Computed values

1. (2×2)-O/Ru(0001), 0.25 ML in hcp hollow sites, band of the antisymmetric C-H stretch of CH3 bonded to C (2 modes per cell) at the reacting site after the step Pt(MeCp)Me3 → Pt(MeCp)Me2* + Me*, A_cell = 1.0 nm²: r2SCAN+rVV10 (remark: not checked against measurements; the product may have lower forms) infrared intensity (per cell, field normal to the surface) 2.5 km/mol
2. non-crystalline Ga-Zn oxide of metal composition Ga:Zn = 1:1, Zn atom (bonded to 4 O; 2.58 Å from the defect) at interstitial H (charge +1; as a hydroxyl; nearest metals Ga at 2.4 Å, Zn at 2.6 Å, Ga at 3.2 Å, Zn at 3.4 Å and Zn at 3.6 Å): HSE06 on r2SCAN geometries (remark: such values missed their lab check; a learned potential made the glass; includes a lasting rearrangement of the glass) quadrupole coupling C_Q of ⁶⁷Zn -13.4 MHz
3. vitreous Si2N2O, reaction Si-N + H2S → Si-SH + H-N of one molecule with one Si-N bond, one representative scissile bond of 1.69 Å making angles of 121° and 139° at N, first shells: 3 N and 1 O around the attacked Si, 3 Si around the leaving N: r2SCAN+rVV10 (remark: a learned potential made the glass; other bonds change too; the attacked bond doesn't fully break) zero-point correction to the transition-state energy (relative to the free gas and the empty glass) 0.05 eV, zero-point correction to the reaction energy (from the free gas and the empty glass) 0.22 eV
4. hydroxylated monoclinic ZrO2(-111), with 4.5 bridging OH per nm², C atom (bonded to 3 H and C; one of 2 alike) of intact adsorbed Hf(MeCp)2Me(OMe), coverage 0.75 per nm²: r2SCAN ΔSCF on r2SCAN+rVV10 geometries (remark: not checked against measurements) core-level C 1s binding-energy shift (relative to C bonded to 3 H and C in gaseous Hf(MeCp)2Me(OMe)) -0.72 eV, initial-state part of the C 1s shift (relative to C bonded to 3 H and C in gaseous Hf(MeCp)2Me(OMe)) 0.42 eV, final-state (screening) part of the C 1s shift (relative to C bonded to 3 H and C in gaseous Hf(MeCp)2Me(OMe)) -1.14 eV